First-principles data

amorphous In-Ga-Zn oxide (In:Ga:Zn = 2:3:1), Zn atom (bonded to 4 O; 3.13 Å from the defect) at an O vacancy holding two H (charge 0; as two H on metals; the missing O was bonded to 1 In and 2 Ga; nearest metals Ga at 2.0 Å, In at 2.1 Å, Ga at 2.5 Å, In at 3.0 Å and Ga at 3.4 Å) by LAK on r2SCAN geometries (remark: such values missed their lab check; a learned potential made the glass) => ⁶⁷Zn NMR quadrupolar coupling parameter C_Q 27.2 MHz
non-crystalline In-Zn oxide of metal composition In:Zn = 2:1, Zn atom (bonded to 4 O; 3.10 Å from the defect) at an O vacancy (charge +2; the missing O was bonded to 3 In; nearest metals In at 2.3 Å, In at 2.3 Å, In at 2.4 Å, Zn at 3.1 Å and In at 3.6 Å) by r2SCAN meta-GGA (remark: such values missed their lab check; a learned potential made the glass) => ⁶⁷Zn NMR quadrupolar coupling parameter C_Q 16.8 MHz, quadrupole asymmetry parameter η 0.81